Simulation summary

## NbVIr₆ [Fm-3m]
PBEsol results
density of states within about 0.4 eV of the Fermi level: 0.558 states/eV per atom
shear modulus (Hill average): 231.1 GPa
Young's modulus (Hill average): 568.5 GPa
highest zone-centre vibration of the computed cell: 227.7 cm⁻¹
energy of mixing from NbIr3 and VIr3 in the Pm-3m structure: 18.82 meV/atom
Poisson's ratio (Hill average): 0.230

## AgPt [P4/mmm]
vdW-DF-cx results
remark: doubtful
density of states within about 0.4 eV of the Fermi level: 0.642 states/eV per atom